Calculated properties

With r²SCAN, we obtain for Ni solute at the (21-31) twin boundary in hexagonal close-packed Ru (lowest-energy site, one solute atom per 0.93 nm²) a shortest Ni-Ru distance from the solute of 2.36 Å, a Bader charge of the Ni solute of -0.02 e, a Hirshfeld magnetic moment of the Ni solute of 0.00 μB and a Voronoi volume of the Ni solute of 13.5 Å³.